Computed values

Within an independent-particle absorption spectrum (r2SCAN+rVV10, shifted to HSE06's gap), MgP4Te (space group P21, #4) is found to have a theoretical absorption onset relative to the band gap of 0.00 eV, an optical birefringence at 589 nm of 0.218 and a refractive index at 589 nm of 3.07.
Within an independent-particle absorption spectrum (r2SCAN, shifted to PBE0's gap), Sr2Br3F13 (space group P-1, #2) (gap: own, wavelength: 589, thickness: 500) is found to have a theoretical absorption onset relative to the band gap of 0.27 eV, a refractive index at 589 nm of 1.51 and an optical birefringence at 589 nm of 0.270.